Simulation summary

crystal; space group; system; functional; remark; result
monoclinic ZrO2; P2_1/c, no. 14; Ni substituting for Zr, overall spin moment 1 μB when the defect charge is -1, 2 μB when it is -2; HSE06; such barriers missed their lab check, and real ones can be far lower; "ΔEb for electron capture, q = -1 (classical, from potential energy curves along the configuration coordinate) 1.34 eV; Marcus electron-capture barrier, q = -1 1.60 eV"
anatase TiO2; I4_1/amd, no. 141; Zn substituting for Ti, overall spin moment 2 μB when the defect charge is +2, 1 μB when it is +1; HISS; "the same atoms are lower as another defect; such barriers missed their lab check, and real ones can be far lower"; ΔEb for electron capture, q = +2 (classical, from potential energy curves along the configuration coordinate) 0.46 eV
diamond (C); -; B interstitial, μ_tot(q = +1) = 0 μB, μ_tot(q = 0) = 1 μB, q = +1 in a metastable atomic configuration; r²SCAN; such barriers missed their lab check, and real ones can be far lower; "classical hole trapping barrier from configuration-coordinate potential energy curves, defect charge 0 before capture 0.80 eV; Marcus barrier for hole capture in charge state 0 0.74 eV"
HfZrO4; Pc; Au on Hf's site, net spin 1 μB at charge 0 and 0 μB at charge -1; HSE06; "the host also self-traps holes; such barriers missed their lab check, and real ones can be far lower"; "classical hole trapping barrier from configuration-coordinate potential energy curves, defect charge -1 before capture 0.05 eV; Marcus barrier for hole capture in charge state -1 0.03 eV"
zinc-blende AlAs; -; vacancy on the As sublattice, overall spin moment 1 μB when the defect charge is +2, 0 μB when it is +1; HSE06; "one charge is never the lowest (negative U); such barriers missed their lab check, and real ones can be far lower"; classical hole trapping barrier from configuration-coordinate potential energy curves, defect charge +1 before capture 0.10 eV
bixbyite In2O3; -; Cd substituting for In, In site with 6 O ligands, mean bond length 2.19 Å, net spin moment 2 μB when the charge is +1 and 1 μB when it is 0; HISS; "the same atoms are lower as another defect; the carrier changes its orbital on the way; from an extrapolated curve; such barriers missed their lab check, and real ones can be far lower"; ΔEb for electron capture, q = +1 (classical, from potential energy curves along the configuration coordinate) 0.46 eV
diamond cubic Si; Fd-3m; Sn on Si's site next to interstitial Cu, net spin 0 μB at charge +1 and 1 μB at charge 0; r²SCAN; "depends on the cell's size; from an extrapolated curve; such barriers missed their lab check, and real ones can be far lower"; ΔEb for electron capture, q = +1 (classical, from potential energy curves along the configuration coordinate) 0.28 eV
α-quartz SiO2; P3_221, no. 154; Ag substituting for Si, μ_tot(q = -2) = 1 μB, μ_tot(q = -3) = 0 μB, q = -2 in a metastable atomic configuration; HSE06; "an unsure charge correction; one vibration describes it poorly; such barriers missed their lab check, and real ones can be far lower"; "ΔEb for electron capture, q = -2 (classical, from potential energy curves along the configuration coordinate) 0.15 eV; Marcus electron-capture barrier, q = -2 0.03 eV"
4H-SiC; P63mc; Si on C's site next to interstitial O, on the quasi-cubic site of C, net spin 1 μB at charge +3 and 0 μB at charge +2; DD-r2SCAN; "one charge is never the lowest (negative U); such barriers missed their lab check, and real ones can be far lower"; "classical hole trapping barrier from configuration-coordinate potential energy curves, defect charge +2 before capture 0.03 eV; Marcus barrier for hole capture in charge state +2 0.04 eV"
hexagonal La2O3; -; C substituting for La, overall spin moment 0 μB when the defect charge is +1, 1 μB when it is 0; r²SCAN; "one charge is never the lowest (negative U); from an extrapolated curve; such barriers missed their lab check, and real ones can be far lower"; "ΔEb for electron capture, q = +1 (classical, from potential energy curves along the configuration coordinate) 0.12 eV; Marcus electron-capture barrier, q = +1 0.12 eV"
rutile SnO2; P4_2/mnm, no. 136; Sc substituting for Sn, overall spin moment 1 μB when the defect charge is 0, 0 μB when it is -1; HISS; "the carrier changes its orbital on the way; from an extrapolated curve; such barriers missed their lab check, and real ones can be far lower"; classical hole trapping barrier from configuration-coordinate potential energy curves, defect charge -1 before capture 0.00 eV
wurtzite GaN; P6_3mc, no. 186; Ca–Si defect pair (Ca_Ga–Si_Ga), overall spin moment 1 μB when the defect charge is +1, 0 μB when it is 0; HISS; such barriers missed their lab check, and real ones can be far lower; "classical hole trapping barrier from configuration-coordinate potential energy curves, defect charge 0 before capture 0.01 eV; Marcus barrier for hole capture in charge state 0 0.01 eV"
zinc-blende ZnSe; F-43m, no. 216; Se antisite on the Zn site, overall spin moment 1 μB when the defect charge is +1, 0 μB when it is 0; HISS; "from an extrapolated curve; such barriers missed their lab check, and real ones can be far lower"; "ΔEb for electron capture, q = +1 (classical, from potential energy curves along the configuration coordinate) 0.82 eV; classical hole trapping barrier from configuration-coordinate potential energy curves, defect charge 0 before capture 0.08 eV"
wurtzite AlN; -; Si–vacancy defect pair (Si_Al–V_N), overall spin moment 0 μB when the defect charge is +2, 1 μB when it is +1; r²SCAN; "the pair isn't bound at some charges; from an extrapolated curve; such barriers missed their lab check, and real ones can be far lower"; ΔEb for electron capture, q = +2 (classical, from potential energy curves along the configuration coordinate) 0.62 eV
β-Si3N4; -; C–Ge defect pair (C_Si–Ge_Si), overall spin moment 1 μB when the defect charge is -1, 0 μB when it is -2; HSE06; "from an extrapolated curve; such barriers missed their lab check, and real ones can be far lower"; classical hole trapping barrier from configuration-coordinate potential energy curves, defect charge -2 before capture 1.41 eV
diamond-cubic Ge; Fd-3m, no. 227; C–N defect pair (C_Ge–N_Ge), overall spin moment 1 μB when the defect charge is 0, 0 μB when it is -1; HISS; "from an extrapolated curve; such barriers missed their lab check, and real ones can be far lower"; classical hole trapping barrier from configuration-coordinate potential energy curves, defect charge -1 before capture 0.40 eV